Computed values

CaMgPH (R$\bar{3}$m, rhombohedral), -1% biaxial strain in the (11-20) plane | HSE06 hybrid DFT | mean atomic volume: 18.3 Å^3/atom
CuScSe$_{2}$ (P3m1, trigonal) | r2SCAN meta-GGA | mean atomic volume: 24.7 Å^3/atom